Computed values

Compound & Symmetry & Method & Result \\
\hline
YCu2O4 & C2/c & r2SCAN+U & rigidity modulus 72 GPa; tensile modulus 191 GPa \\
silicon ditelluride & I4₁/acd & r2SCAN meta-GGA & rigidity modulus 7 GPa; tensile modulus 17 GPa \\
ThNiSn & P63mc & r2SCAN meta-GGA & lattice thermal conductivity along the a axis at 300 K from the Boltzmann transport equation with r2SCAN 2.41 W/(m K); lattice contribution to the thermal conductivity along b at 300 K (Boltzmann transport, r2SCAN meta-GGA) 2.41 W/(m K); lattice contribution to the c-axis thermal conductivity at 300 K from Boltzmann transport theory at the r2SCAN level 2.24 W/(m K); phonon mean free path at which the normalized cumulative κL reaches 0.5 (BTE with r2SCAN, T = 300 K) 24.2 nm; lattice contribution to the thermal conductivity at 300 K (directional average, single isotope per element, r2SCAN + BTE) 2.37 W/(m K); four-phonon contribution to the total scattering rate of heat-carrying phonons at 300 K (BTE, r2SCAN) 6.0 % \\
V₂WO₆ & P4₂/mnm & HSE06 hybrid DFT & calculated direct band gap 2.17 eV; calculated band gap with SOC 2.11 eV \\